crystal  space group  system  theory  remark  result
amorphous indium-zinc oxide (1:3 In:Zn)  -  Zn atom (bonded to 4 O; 3.73 Å from the defect) at an O vacancy (charge +2; the missing O was bonded to 1 In and 3 Zn; nearest metals In at 2.1 Å, Zn at 2.3 Å, Zn at 2.7 Å, Zn at 3.1 Å and Zn at 3.2 Å)  r2SCAN meta-GGA  such values missed their lab check; a learned potential made the glass  quadrupole coupling C_Q of ⁶⁷Zn 25.8 MHz; field-gradient asymmetry η 0.84
gaseous WO2H  -  name: hydridodioxotungsten  ωB97M-V//ωB97X-D3(BJ)  -  W 5d share of the orbital emptied by vertical ionization 56 %; W 6s share of the orbital emptied by vertical ionization 21 %; O 2p share of the orbital emptied by vertical ionization 15 %; share of the orbital emptied by vertical ionization that lies outside the free atoms' occupied shells 6 %; root-mean-square radius of the orbital emptied by vertical ionization 1.4 Å
Si at the Σ19 (116)[1-10] symmetric tilt grain boundary in bcc Mo  -  A = 0.61 nm² per solute  r2SCAN meta-GGA  not checked against measurements  free-surface segregation energy from a substitutional site in bulk Mo (negative if bound) (solute at its most stable site on either fracture surface) -1.74 eV
isolated neutral Mo–Mo atom pair  -  lowest electronic state found, relative to the separated-atom limit  scalar-relativistic LDA  not checked against measurements  interaction energy (0.3 Å apart) 10503.1 eV; interaction energy (0.35 Å apart) 7137.3 eV; interaction energy (0.4 Å apart) 5064.2 eV; interaction energy (0.45 Å apart) 3548.0 eV; interaction energy (0.5 Å apart) 2551.8 eV; interaction energy (0.6 Å apart) 1432.9 eV
LiYGa4  P-6m2  r2SCAN structure  PBEsol + Boltzmann transport with a constant mean free path  not checked against measurements  transverse orbital magnetoresistance Δρ/ρ (averaged over three axes, with field times mean free path at 100 T nm) 2.5 %; transverse orbital magnetoresistance Δρ/ρ (averaged over three axes, with field times mean free path at 1000 T nm) 120 %; longitudinal orbital magnetoresistance Δρ/ρ (averaged over three axes, with field times mean free path at 100 T nm) 0.33 %; longitudinal orbital magnetoresistance Δρ/ρ (averaged over three axes, with field times mean free path at 1000 T nm) 6.1 %
adsorbate-free InP(110)  -  reaction Hf(NMe2)4 → Hf(NMe2)3* + NMe2* (dissociative adsorption), 1.47 nm² surface cell  RPBE//r²SCAN+rVV10  not checked against measurements  adsorption energy before reaction (negative if bound) 0.50 eV; reaction energy (from the separated reactants to the product) 1.25 eV; reaction energy (from the separated reactants to the product, at the best site found) 0.96 eV
α-aluminum(III) oxide  No. 167  Fe interstitial defect (Fe_i), charge -1, spin 1/2, about C1 symmetry, nucleus: Al with 4 O at 1.78 to 2.20 Å and 1 Fe at 2.14 Å, 2.14 Å from the atom with the most spin  HSE06 hybrid DFT  this charge is never the stable one  quadrupole coupling eQVzz/h of ²⁷Al -19.5 MHz; field-gradient asymmetry η 0.56; net spin on the atom (in its Voronoi cell) -0.079 electrons; net s spin on the atom (in its PAW sphere) -0.032 electrons; net p spin on the atom (in its PAW sphere) -0.023 electrons; net d spin on the atom (in its PAW sphere) -0.004 electrons
C-type yttrium sesquioxide  -  F-H pair (F_O–H_i), charge 0, atom: F with 4 Y at 2.34 to 2.55 Å and 4 O at 2.87 to 2.93 Å, part of the defect  r2SCAN meta-GGA  -  Bader charge of F (ground state) -0.87 e
monoclinic As2Se3  P21/c  interstitial Mo  r²SCAN+rVV10 with HSE06 band edges  a lower state may be missing; less sure for a partly filled d or f shell; a charge may not be stable  transition level above valence band (+3/+2) 0.60 eV; transition level below conduction band (+3/+2) 1.40 eV; transition level above valence band (+2/+1) 0.60 eV; transition level below conduction band (+2/+1) 1.39 eV
rutile TiO2 with 1 Zr for Ti in 8 formula units  -  (110) film clamped to the lattice of IrO2, space group P1, the ideal rutile cell's axes a ≤ b, single domain at 0 K and fixed strain  r²SCAN+rVV10 with PBEsol's Born charges and ε∞  this method missed its lab check; for one orientation of the dopants; the cell is polar, so this may be a frozen ferroelectric's response; undoped rutile TiO2 comes out much too soft  mean static permittivity 274; static permittivity normal to the film 223; static permittivity along a 248; static permittivity along b 213; static permittivity along c 362
the reaction Ru(CH3)Cl3* → RuCl3* + CH3* on Al-terminated RuAl(100)  -  -  harmonic transition-state theory on r²SCAN+rVV10//rev-vdW-DF2  the same calculation in rev-vdW-DF2 missed its lab check on barriers; a bond is so stretched that an adsorbate may be little more than its pieces; further bonds break past the saddle  log10 of the backward rate constant in s⁻¹ (300 °C, per site at unit coverages) 3.8
4H-carborundum  No. 186  H interstitial migration, path: the lowest for long-range travel within one plane, charge +1  r2SCAN meta-GGA  a rival form or path lies close; it may have changed its form; not checked against measurements  migration barrier at +2% biaxial strain in the (001) plane 0.663 eV
a-Ta2O5 (4.7 OH/nm²)  -  reaction RuCpEt(CO)2 → Ru(C5H5)Et(CO)* + CO (RuCpEt(CO)2 = dicarbonyl(cyclopentadienyl)(ethyl)ruthenium), at a gas pressure of 10 Pa, in a 1.27 nm² simulation cell  transition-state theory on rev-vdW-DF2//r²SCAN+rVV10  this method missed its lab check on sticking probabilities; one patch of a glass that a learned potential made; the saddle may be that of another motion; the slab has a lower form; with estimated vibrations  log10 of the rate constant of the reaction from the adsorbed state in s⁻¹ (250 °C) -8.7
clean Cu(111) surface  -  reaction HfCp(NMe2)3 → C11H22HfN3* + H* (by C-H scission; HfCp(NMe2)3 = (cyclopentadienyl)tris(dimethylamido)hafnium) at a full inhibitor layer of CF3COOH (bound by CF3COOH → C2O2F3* + ½ H2; 6.1 per nm²), at a gas pressure of 10 Pa, in a 1.48 nm² simulation cell  transition-state theory on optB88-vdW//r²SCAN+rVV10  not checked against measurements; a higher saddle may lie on the way; a surface atom is drawn up, over an unknown barrier; an unconfirmed saddle; the inhibitors move aside, over an unknown barrier; with estimated vibrations  log10 of the reverse rate constant in s⁻¹ (250 °C) 7.7; log10 of the reaction probability per collision (250 °C) -17.8
amorphous SiO2 with 4.1 OH per nm²  -  reaction Ru(tmm)(CO)3 → Ru(tmm)(CO)2* + CO (Ru(tmm)(CO)3 = tricarbonyl(trimethylenemethane)ruthenium) at a full inhibitor layer of acetic acid (bound by AcOH + OH* → C2H3O2* + H2O; 3.4 per nm²), 1.45 nm² cell, gas at 10 Pa  transition-state theory on HSE06-D3(BJ)//r²SCAN+rVV10  not checked against measurements; from a constrained structure, not a true saddle; one patch of a glass that a learned potential made; the constraint may raise the top; the slab has a lower form; with estimated vibrations  log10 of the net rate per site in s⁻¹, ignoring competing reactions (150 °C) -19.5; log10 of the net rate per site in s⁻¹, ignoring competing reactions (250 °C) -16.1; log10 of the net rate per site in s⁻¹, ignoring competing reactions (350 °C) -13.8
SiCl4 adsorbate on a hydroxylated monoclinic ZrO2(-111) surface with a bridging OH coverage of 4.5 per nm²  -  0.75 intact molecules per nm²  RPBE-D3//r²SCAN+rVV10  not checked against measurements; partly dissociated, with a bond stretched by over 18%; a bond of the surface opens  adsorption energy (negative if bound) -1.59 eV
the gas-phase dissociation BF3(OMe2)⁺ (in loosely held pieces) → BF3⁺ + Me2O  -  -  ωB97M-V//ωB97X-D3(BJ)  not checked against measurements; unsure, as CCSD(T) disagrees  dissociation energy at 0 K 5.64 eV
gas-phase reaction AlCpMe2 → AlCpMe + Me  -  -  a collision-limit estimate on ωB97M(2)//PBE0-D3(BJ)  not checked against measurements  log10 of an upper bound on the high-pressure rate constant in s⁻¹ (200 °C) -18.3; log10 of an upper bound on the high-pressure rate constant in s⁻¹ (300 °C) -11.9; log10 of an upper bound on the high-pressure rate constant in s⁻¹ (400 °C) -7.4
clean Co(0001) surface  -  O atom (in MoO2; bonded to Mo, and to 3 Co of the surface) of the adsorbed product of the step MoO2Cl* → MoO2* + Cl* (earlier: MoO2Cl2 dissociates at its bond to Cl), adsorbed at an areal density of 1.19/nm²  r²SCAN ΔSCF on r²SCAN+rVV10 geometries  its lab check passed, but had no case like this; the product may have lower forms  core-level O 1s binding energy (from the Fermi level, calibrated to one measured line) 530.31 eV
amorphous gallium-zinc oxide (1:2 Ga:Zn)  -  Ga atom (bonded to 4 O; 3.10 Å from the defect) at interstitial H (charge -1; as a hydroxyl; nearest metals Ga at 2.4 Å, Zn at 2.5 Å, Zn at 2.5 Å, Zn at 2.6 Å and Zn at 3.0 Å)  HSE06 on r²SCAN geometries  such values missed their lab check; a learned potential made the glass; it may ionize in a larger cell; metals trap two of the electrons, and in HSE06 such forms are almost never as stable as charge +1  quadrupole coupling C_Q of ⁷¹Ga 21.3 MHz
clean (100) surface of TiN  -  C atom (bonded to 3 H and C) of intact adsorbed HexSH, adsorbed at an areal density of 0.86/nm²  r²SCAN on r²SCAN+rVV10 geometries  -  Bader charge of C (ground state) -0.03 e
gaseous PdH(acac)  -  name: (acetylacetonato)hydridopalladium  ωB97M-V without VV10//ωB97X-D3(BJ)  not checked against measurements  mean static electronic polarizability 15.9 Å³
interstitial H in amorphous In-Zn oxide (In:Zn = 2:1)  -  charge -1, with H bonded to In at 1.92 Å, In at 1.97 Å, In at 2.22 Å, and 2.66 Å from the nearest O  r2SCAN meta-GGA  a learned potential made the glass; this method's wavenumbers just missed their lab check  highest harmonic wavenumber of H 1474 cm-1; Bader charge of H -0.50 e
isolated Rh adatom at an Si-alloyed A-type step edge on Rh(111) (Si in alternate edge sites)  -  -  transition-state theory on RPBE with PBEsol's prefactor  the same calculation in r2SCAN+rVV10 missed its lab check on barriers; the adatom is metastable, as it's lower once it enters or rearranges the surface; the added element's arrangement is assumed; only a scale, as the barrier is under 3 kT  rate per path of hopping on the terrace (250 °C) 1.3e+11 s⁻¹; rate per path of hopping on the terrace (400 °C) 2.4e+11 s⁻¹
gas-phase reaction TaCpCl4 → TaCpCl3 + Cl  -  -  a collision-limit estimate on CCSD(T)//PBE0-D3(BJ)  not checked against measurements  log10 of an upper bound on the high-pressure rate constant in s⁻¹ (200 °C) -17.0; log10 of an upper bound on the high-pressure rate constant in s⁻¹ (300 °C) -10.8; log10 of an upper bound on the high-pressure rate constant in s⁻¹ (400 °C) -6.5
c-diindium trioxide  -  F-vacancy pair (F_O–V_In), charge -1, spin 1/2, on the In site with 6 O at a mean 2.19 Å, about C1 symmetry, nucleus: O with 3 In at 2.17 to 2.28 Å, with the most spin  PBEsol on HSE06 geometries  this charge is never the stable one  isotropic ¹⁷O hyperfine coupling a -24.7 MHz; axial ¹⁷O hyperfine coupling b (A∥ = a + 2b) -90.3 MHz; quadrupole coupling eQVzz/h of ¹⁷O -7.06 MHz; net spin on the atom (in its Voronoi cell) 0.627 electrons
C_Al in Al3Sc(111) (top surface layer, Al/Sc-terminated)  -  C moves off-site on relaxation  BEEF-vdW on rescaled rev-vdW-DF2 geometries  the same calculation in rev-vdW-DF2 missed its lab check on pure metals; run without spin, though it may be magnetic  substitution energy (C taken from gaseous CH4 minus 2 H2, Al returned to solid Al) 2.75 eV; segregation energy (from the like site 4.9 Å deep, negative if this site is favored) -0.75 eV
thermal ALD of Ni2Si on Ni-terminated δ-Ni2Si(100) (axes b < a < c) from Ni(tmeda)Cl2, then SiH3N(CH3)2  -  doses: 10 Pa for 2 s then 100 Pa for 10 s, with 5 s purges, tmeda: tetramethylethylenediamine  a mean-field microkinetic model on rev-vdW-DF2 (worse than guessing on published processes)  this model missed its lab check; growth from the precursor alone may be false; the model has no sink for the precursor's carbon, so any that stays limits growth; some by-products' volatility is assumed; saturation is unsure, as dense layers rebuild the surface; self-limited growth, off the film's composition, with solid C favoured  net Ni growth per cycle (100 °C) 1.5 atoms/nm²; net Si growth per cycle (100 °C) 3.0 atoms/nm²
0.25 ML O(hcp)/Ru(0001)-(2×2)  -  Si atom (bonded to 3 H and N, and to Ru of the surface) of intact adsorbed SiH3(NiPr2), adsorbed at an areal density of 0.99/nm²  r²SCAN on r²SCAN+rVV10 geometries  at best metastable, as a reacted form is lower  Bader charge of Si (ground state) 2.68 e; Bader charge of Si (with the core hole, counting its charge) 1.82 e; adsorbate's gain of Bader electrons with the core hole (which overstates the charge transfer) 0.56
the gas-phase dissociation HO2⁺ → O2⁺ + H  -  parent molecule: hydroperoxyl radical  ωB97M-V//ωB97X-D3(BJ)  not checked against measurements  dissociation energy at 0 K 3.05 eV
near-interface Ge dangling bond (back bonds: 2 Ge, 1 O) in GeO2 on Ge(001)  -  0.9 Å into the Ge from interface 1, total charge +1, reaction: Ge-H + H in a bond of the channel → bare Ge + H2  r2SCAN meta-GGA  one path at one site in one model; more than one step, with one saddle converged; not checked against measurements  energy of the transition state relative to the neutral dangling bond alone, H2 in the gas and a hole at the valence edge of Ge 1.62 eV
wurtzite gallium mononitride  No. 186  substitutional Cu on the Ga site (Cu_Ga), charge +1, spin 3/2, about C3v symmetry, nucleus: Cu with 4 N at 1.96 Å, part of the defect and with the most spin  HSE06 hybrid DFT  transition-metal guests' couplings missed their lab check; the orbital term is left out, and may be large  axial ⁶³Cu hyperfine coupling b (A∥ = a + 2b) 2.16 MHz